First-principles data

When the dissociation of adsorbed NH into adsorbed H and N on Ir(100) is calculated with harmonic transition-state theory on r2SCAN+rVV10//rev-vdW-DF2 (remark: the same calculation in rev-vdW-DF2 missed its lab check on barriers), the log10 of the forward rate constant in s⁻¹ at 200 °C is 2.0, the log10 of the forward rate constant in s⁻¹ at 300 °C is 4.0, the log10 of the forward rate constant in s⁻¹ at 400 °C is 5.4 and the log10 of the site-normalized backward rate constant in s⁻¹ at unit coverages, 300 °C is 4.7.